Formula	Space group	Case	Functional	Remark	Result
Ba2SiGeO6	Fm-3m	-	MACE-MPA-0 (machine-learned potential)	-	energy of formation -2.4 eV per atom
TlK₃Sr₂O₄	Cm	-	rVV10	-	shear modulus (Hill average) 13.47 GPa; Young's modulus (Hill average) 34.61 GPa; highest zone-centre vibration of the computed cell 395.5 cm⁻¹; energy of mixing from SrTl2O2 and SrK2O2 in the R-3m structure -76.14 meV/atom; Poisson's ratio (Hill average) 0.285; longitudinal speed of sound in a polycrystal 3.226 km/s
ZnMg₅Se₂Te₄	P3m1	-	r²SCAN0	-	volume 30 Å³ per atom
AgCuCa₁₀	I4/mmm	(110)-plane biaxial strain: +2.4%, cell clamped out of plane	PET-OMat-S (machine-learned potential)	-	lowest optical phonon at the zone centre (negative if imaginary) 43.15 cm⁻¹
Ga₃Y	Pm3̄m	-	r²SCAN	-	density of states within about 0.2 eV of the Fermi level 0.389 states/eV per atom; mean Fermi velocity 7.994 10⁵ m/s; shear modulus (Hill average) 41.96 GPa; Young's modulus (Hill average) 105.7 GPa; elastic constant C11 131.6 GPa; elastic constant C12 44.22 GPa
Cu4As	I4/m	+2.4% uniaxial strain along [110], other dimensions held	SOGGA11	-	density of states within about 0.2 eV of the Fermi level 0.337 states/eV per atom; energy relative to the unstrained cell 2.581 meV/atom; uniaxial stress, positive in tension 3.614 GPa
SnIn₂ZnP₄	I4̄2m	-	GGA-PBEsol	doubtful	static permittivity 15
AgLiAu₆	Cmmm	-	GGA-PBEsol	without LO-TO splitting	top optical phonon 291 cm⁻¹
half-Heusler PtTiGe	-	-	r²SCAN0	-	theoretical band gap 2.5 eV
Al₂In₃NP₄	R3m	-	GFN1-xTB (tight binding)	without LO-TO splitting	top optical phonon 534 cm⁻¹
MnMgTeO₆	P312	-	LDA+U	not the ground state	largest spin moment on one atom 2.902 μB
W2GeSi3	Amm2	-	r²SCAN	-	energy of formation -0.2 eV per atom
HgAu₂SiS₃Te	Cm	(001)-plane biaxial strain: +2.25%, cell clamped out of plane	r²SCAN	-	energy relative to the unstrained cell 4.176 meV/atom; mean in-plane stress, positive in tension 1.067 GPa
Ti₂Si₂O₇	C2/m	-	MACE-MPA-0 (machine-learned potential)	-	lowest optical phonon at the zone centre (negative if imaginary) 92.55 cm⁻¹
W2TaSi6	Fmmm	-	GGA-PBEsol	-	elastic Debye temperature 581.3 K
PdY₂Te	R3m	-	HSE	-	density of states within about 0.2 eV of the Fermi level 0.293 states/eV per atom; mean Fermi velocity 4.480 10⁵ m/s